scalar-relativistic r2SCAN gives a two-atom system of uncharged Ga and Sb in free space (lowest state found, referenced to the free atoms) (remark: not checked against measurements) an interaction energy at a separation of 1.3 Å of 42.69 eV, an interaction energy at a separation of 1.4 Å of 27.36 eV, an interaction energy at a separation of 1.5 Å of 17.38 eV, an interaction energy at a separation of 1.6 Å of 10.78 eV, an interaction energy at a separation of 1.8 Å of 3.494 eV and an interaction energy at a separation of 2 Å of 0.426 eV.
transition-state theory on ωB97M-V//r2SCAN+rVV10 gives ethanol adsorbed on H-terminated Si(100)-(2×1), one H per surface dimer atom (supercell area of 1.18 nm²) (remark: not checked against measurements) a decadic logarithm of the molecular desorption rate constant in s⁻¹ at 150 °C of 12.0 and a decadic logarithm of the molecular desorption rate constant in s⁻¹ at 250 °C of 12.7.
rev-vdW-DF2//r2SCAN+rVV10 gives the reaction O-H* + O-AlMe(OiPr)* → (O)2Al(OiPr)* + CH4 (later ligand exchange; following O-H* + AlMe2(OiPr) → O-AlMe(OiPr)* + CH4; the grafted Al is bonded to one O and one OH of the surface) on amorphous SiO2 with 4.1 OH per nm² (1.45 nm² cell) (remark: not checked against measurements; one patch of a glass that a learned potential made) a ΔE_rxn (separated products) of -0.03 eV and a ΔE_r at the best site identified, products at infinite separation of -0.14 eV.
HSE06 on r2SCAN geometries predicts that an Co atom inserted into amorphous SiOCN containing 11% H (charge state 0, averaged over the lowest-energy site in each cell) (remark: not checked against measurements; the glass is a bond-switching model) has an E_sol vs. isolated Co atom of -1.69 eV.
rev-vdW-DF2 predicts that Al(C2H5)(CH3) surface species on an Al3Ta(110) slab with aluminum termination (remark: this method missed its lab check) has a formation energy with Al(s), CH4(g) and H2(g) as reference states of 1.40 eV.
HSE06-D3(BJ)//r2SCAN+rVV10 predicts that the reaction Hf(CH3COO)2* + F* + CH3COOH(g) → Hf(CH3COO)3* + HF(g) at a top Hf atom (originally bonded to already come out onto the surface, 6.3 Å from its site, and has 6 F) on fluorinated m-HfO2(-111), F areal density 18.3 × 10¹⁴ cm⁻² (rebuilt surface, 1.31 nm² simulation cell) (remark: not checked against measurements; crowded by its periodic images; includes a rearrangement of the surface; the surface has many rebuilt forms, and lower ones may exist; the surface is metastable, as it has a lower form) has a reaction energy for uptake of the ligand of -0.50 eV.
LDA predicts that Be-doped polar orthorhombic HfO2 (Pca2₁) with Be on 3.12% of cation sites and charge-compensating vacancies on 1.56% of O sites (stress-free boundary conditions, one quasirandom Hf31BeO63 simulation cell, whole-cell polarization switching that swaps polar and spacer layers) (remark: not checked against measurements; another path to the same state is lower) has a barrier height for polarization switching of 132.6 meV per formula unit.
ωB97M-V/C-PCM//B3LYP-D4 gives the reaction H2O + Ge(SiH3)4 → Ge(OH)(SiH3)3 + SiH4 in aqueous solution (1 M undissociated species in pure water, implicit solvent only) (remark: checked against only a few measurements) a reaction free energy at 25 °C of 15.9 kJ/mol.
RPBE//rev-vdW-DF2 gives the elementary step acac* + N2H4* -> Hacac* + NH2NH* on the Ir(211) surface (Hacac: acetylacetone (enol), acac: acetylacetonate) a transition-state energy relative to the separately adsorbed reactants of 0.95 eV.
r2SCAN+rVV10 gives Pd on Au(110) in pseudomorphic registry (film thickness 1 ML) an E_vac − E_F of 4.68 eV, a nearest-neighbour distance between first-layer atoms and substrate Au atoms of 2.68 Å, a mean Bader charge per first-layer atom of 0.04 e, a layer-resolved Hirshfeld spin moment per atom of the top layer, absolute value of 0.00 Bohr magnetons and a first moment of the top layer's d-projected DOS relative to E_F of -1.53 eV.
HSE06 predicts that an adatom of Cl on free-standing monolayer arsenene (buckled honeycomb) (remark: not checked against measurements) has a ΔH_f(q = 0) vs Cl2 gas of -0.08 eV.
r2SCAN gives F on O's site next to a vacancy of O in alpha-Al2O3 (R-3c) (charge -1) (remark: such values missed their lab check) an initial-state O 1s core-level binding energy shift relative to the pristine crystal for an atom 2.2 Å from the defect center of -0.48 eV, an initial-state ΔE_B(O 1s), defective minus perfect crystal, for a single atom 2.5 Å from the defect centre (lower signed value of 2 site types there) of -0.81 eV, an initial-state O 1s core-level binding energy shift relative to the pristine crystal for an atom 2.5 Å from the defect center (higher value of 2 inequivalent site types at that distance) of -0.57 eV, an initial-state O 1s core-level binding energy shift relative to the pristine crystal for an atom 2.9 Å from the defect center of -1.17 eV, an initial-state O 1s core-level binding energy shift relative to the pristine crystal for an atom 3.0 Å from the defect center of -0.15 eV and an initial-state O 1s core-level binding energy shift relative to the pristine crystal for an atom 3.2 Å from the defect center of -0.32 eV.
r2SCAN predicts that interstitial O in amorphous In-Ga oxide (In:Ga = 1:2) (remark: a learned potential made the glass; not checked against measurements, and a related check on crystals missed) has a transition energy E(0/-2), standard deviation over sites of 0.18 eV and a σ[ε(0/-2) − E_V] over sites of 0.20 eV.
r2SCAN ΔSCF gives the phosphorus vacancy in zinc blende InP (charge -1, atom: P with 4 In at 2.55 to 2.59 Å, 4.2 Å from the defect) (remark: such values missed their lab check, which had only other elements; one k-point can split like atoms by about 0.3 eV) a P 2p core-electron binding energy shift (ΔCEBE) relative to the pristine lattice of -0.41 eV, an initial-state component of the phosphorus 2p XPS chemical shift, referenced to the defect-free host of -0.35 eV and a final-state contribution to the P 2p core-level shift relative to the perfect crystal of -0.06 eV.
r2SCAN+rVV10 gives SiCl4 adsorbed on Ge(100)-(2×1), with one Cl on each dimer atom (coverage 0.78 per nm², intact) (remark: not checked against measurements) an E_ads (negative for stable adsorption) of -0.27 eV.
r2SCAN predicts that the fcc Ir(111) / L12 Al3Sc(111) junction (layers listed bottom to top, 13:3 commensurate supercell, up to 1.1% strain, close-packed directions misaligned by 16° between successive crystals) (remark: this method missed its lab check; an idealized interface) has a work of adhesion between the lower Ir and the upper Al3Sc of 4.26 J/m^2.